DFT results

F/α-cristobalite SiO2(101) at a coverage of 4.9 nm⁻², etch step (*O)3SiF + ClF3(g) → (*O)2SiF2 + *OClF2 (ClF3 breaking the Si-O back bond), 1.63 nm² cell by HSE06-D3(BJ)//r2SCAN+rVV10 with a ωB97M-V cluster correction (remark: r2SCAN+rVV10 missed its lab check on barriers; a lower path may exist; other bonds change too) -> reverse barrier 0.33 eV
otherwise H-covered Si(001)-(2×1) with SB steps (rebonded), reaction GeH4(g) → GeH3* + H* (dissociative adsorption) at two neighbouring rebonded atoms at a step's foot (bare Si and bare Si), 4.73 nm² cell by HSE06-D3(BJ)//r2SCAN+rVV10 (remark: r2SCAN+rVV10 missed its lab check on barriers; other bonds change too; the product isn't quite the equation's) -> reverse barrier 1.12 eV
otherwise clean Si(001)-2×1, with one Ge atom in the nearest like top site that isn't bonded to the site, reaction PH2* → PH* + H* (decomposition of an adsorbed fragment; the group's H moves to a surface Si atom that is two bonds from its site, and its P atom bonds to a surface Ge atom that is two bonds from its site) at the two atoms of one dimer (Si-PH2 and Si-H), 2.36 nm² cell by r2SCAN+rVV10 (remark: this method missed its lab check on barriers; a bare dimer is flat rather than buckled in some state; a spin crossing wasn't calculated; its electronic state is in doubt) -> reverse barrier 0.95 eV